DFT results

Formula	Symmetry	Method	Formation energy [eV/atom]
Mg2Ni3Bi	P63/mmc	DFT-r2SCAN	-0.07
MoKOF2	#123	DFT-r2SCAN	-2.32
TiMgF6	#74	DFT-r2SCAN	-3.68
PdBrCl	P-1	r2SCAN+rVV10	-0.52
ThHO	F-43m	DFT-PBE	-2.04
Mo2Tl3Cl9	#160	r2SCAN+U	-1.27
U2CN	#141	r2SCAN+rVV10	-0.89
NaBi3O10I2	#1	DFT-PBE	-0.89
Lu3SeSF5	#160	r2SCAN+rVV10	-3.65
Sn3Sc2Gd3	#193	DFT-r2SCAN	-0.79
Sr4SiI3Br	#12	r2SCAN+rVV10	-1.54
Cu4NaS4	#164	DFT-r2SCAN	-0.43